We ran r2SCAN+rVV10 on MoO2Cl2 on the GaN(0001) surface with 3/4 ML NH2 and 1/4 ML NH3 on the top Ga atoms (coverage 0.95 per nm², intact) (remark: the slab has an unscreened polarization field) and found that its shortest interfacial Mo-N bond, adsorbate Mo to substrate N is 2.34 Å, its length of the shortest N-H···O H-bond, measured from the surface H atom to the acceptor is 1.94 Å, its largest change in Mo–Cl bond distance upon adsorption is 0.109 Å and its largest change in Mo–O bond distance upon adsorption is 0.019 Å.

When Mo((CH3)3CN)(N(CH3)2)2 adsorbed on Mo/N-terminated β-Mo2N(001) is calculated with rev-vdW-DF2, the nearest-neighbour Mo_ads–N_surf distance is 1.98 Å, the shortest adsorbate-surface Mo-Mo bond length is 2.55 Å, the nearest-neighbour N_ads–Mo_surf distance is 2.19 Å, the longest carbon-carbon bond length in the adsorbate is 1.54 Å, the max. Mo-N bond length (adsorbate) is 2.17 Å and the max. C-N bond length (adsorbate) is 1.49 Å.